{"compound": "C9H20Cl4N4O2Si", "space_group": "No. 4", "method": "r2SCAN+rVV10", "nearest-neighbour bond length d(H–C) [Å]": 1.08, "nearest-neighbour bond length d(N–C) [Å]": 1.28, "nearest-neighbour bond length d(C–O) [Å]": 1.31, "nearest-neighbour spacing d(N–N) [Å]": 1.46, "nearest-neighbour bond length d(Si–O) [Å]": 1.73, "nearest-neighbour bond length d(C–Cl) [Å]": 1.77}
{"compound": "C7H9Br4NTi", "space_group": "No. 41", "method": "r2SCAN+rVV10", "nearest-neighbour bond length d(H–C) [Å]": 1.08, "nearest-neighbour bond length d(N–C) [Å]": 1.35, "nearest-neighbour bond length d(N–Ti) [Å]": 2.17, "nearest-neighbour bond length d(Ti–Br) [Å]": 2.37}
{"compound": "ordered Ba1.5Sr0.5MgTeO6", "space_group": "No. 160", "method": "HSE", "calculated fundamental gap including spin–orbit effects [eV]": 4.05}
{"compound": "Ca4TiN4", "space_group": "P-1", "method": "r2SCAN with spin–orbit coupling", "SOC-corrected r2SCAN band gap [eV]": 1.94}
{"compound": "SnPd7P2Te2", "space_group": "No. 139", "method": "r²SCAN", "interband contribution to ε_2 at 3 eV": 8.4, "interband contribution to ε_2 at 5 eV": 5.0}
{"compound": "C16H15BrN2S2", "space_group": "P-1", "method": "r2SCAN+rVV10", "electron occupation of the 2p subshell per carbon atom": 2.8, "mean energy of the filled carbon 2p states measured from the valence band edge [eV]": -5.52, "electron occupation of the 1s subshell per hydrogen atom": 0.7, "mean energy of the filled hydrogen 1s states measured from the valence band edge [eV]": -5.95, "electron occupation of the 2p subshell per nitrogen atom": 3.3, "mean energy of the filled nitrogen 2p states measured from the valence band edge [eV]": -5.38}
{"compound": "VInNa2F6", "space_group": "No. 1", "method": "HSE", "max abs(m) in V atomic spheres [μ_B]": 1.54}
{"compound": "Zr2P3O12", "space_group": "No. 60", "method": "HSE", "calculated bandgap energy [eV]": 0.00}
{"compound": "CaNi2As2", "space_group": "I4/mmm", "method": "r²SCAN", "EFG tensor eigenvalue V_zz for Ca [×10²¹ V/m²]": -0.59, "calcium electric field gradient (EFG) asymmetry parameter": 0.00, "Ca quadrupolar coupling constant C_Q (absolute value) [MHz]": 0.585, "highest-frequency Ca NQR line [MHz]": 0.125, "EFG tensor eigenvalue V_zz for Ni [×10²¹ V/m²]": 1.68, "nickel electric field gradient (EFG) asymmetry parameter": 0.01}
{"compound": "In2ZnSe2S2", "space_group": "No. 5", "method": "r2SCAN+rVV10", "B_0 [GPa]": 40}
{"compound": "AgIr2Y5", "space_group": "No. 140", "method": "r²SCAN", "nearest-neighbour bond length d(Y–Ir) [Å]": 2.84, "nearest-neighbour bond length d(Y–Ag) [Å]": 3.28}
{"compound": "SnNb2Ti", "space_group": "No. 40", "method": "r²SCAN", "absolute local spin moment on Ti including SOC [μ_B]": 0.35}
{"compound": "C8H5LiO4", "space_group": "P21/c", "method": "r2SCAN+rVV10 shifted to the HSE06 gap", "long-wavelength refractive index": 1.80, "optical permittivity ε_opt": 3.25, "589 nm refractive index": 1.86, "birefringence Δn at long wavelengths": 0.438, "birefringence (λ = 589 nm)": 0.497, "constringence": 20}
{"compound": "La4SnAs2S", "space_group": "P2/m", "method": "r2SCAN+rVV10", "enthalpy of formation [eV/atom]": -1.73}
{"compound": "CrNi12Pt3", "space_group": "P4/mmm", "method": "r²SCAN", "total magnetic moment per atom [μB per atom]": 0.58}
{"compound": "SnAuEu", "space_group": "No. 44", "system": "151Eu Mössbauer resonance", "method": "r²SCAN", "mean isomer shift δ with respect to EuF3 [mm/s]": -9.9}